Task: estimate the r2SCAN meta-GGA result for an ordered alloy with Ta on 1 of 16 Mo sites in Mo (Im-3m) (neutral Mo15Ta cell of symmetry Pm-3m, in tension along [100], other stresses relaxed).
Answer: distance between the Mo-Mo neighbours that the load stretches most (at 0% tensile strain) 3.178 Å, distance between the Mo-Mo neighbours that the load stretches most (at 1% tensile strain) 3.211 Å, distance between the Mo-Mo neighbours that the load stretches most (at 2.5% tensile strain) 3.261 Å, distance between the Mo-Mo neighbours that the load stretches most (at 5% tensile strain) 3.346 Å, distance between the Mo-Mo neighbours that the load stretches most (at 7.5% tensile strain) 3.430 Å and distance between the Mo-Mo neighbours that the load stretches most (at 10% tensile strain) 3.515 Å